{"formula": "NpAl4", "sg": "Imma", "xc": "r2SCAN meta-GGA", "largest site-resolved magnetic moment [μB]": 3.63, "net magnetization [T]": 0.00, "magnitude of the spin polarization at the Fermi level [%]": 0.00, "magnetic energy difference ΔE = E_other − E_FM (lowest-energy other order) [meV per magnetic atom]": -52}
{"formula": "Ni3In2Se2", "sg": "R-3m", "xc": "DFT (PBEsol)", "net magnetic moment μ [μ_B/atom]": 0.00}
{"formula": "Y3RhGa3", "sg": "C2/m", "xc": "r2SCAN meta-GGA", "ΔE_f [eV/atom]": -0.82}
{"formula": "Ru3Pt", "sg": "P-6m2", "xc": "r2SCAN meta-GGA", "mean atomic volume [Å³ per atom]": 14.0}